Simulation summary

- L21 Co₂FeAl, -3% biaxial strain parallel to (001), zero out-of-plane strain: DFT-PBEsol (remark: without LO-TO splitting) highest-frequency Γ mode without LO–TO splitting 399 cm-1
- MgBeGeSiAs₄ (space group No. 82): SevenNet-0 (machine-learned potential) (remark: without LO-TO splitting) highest-frequency Γ mode without LO–TO splitting 432 cm-1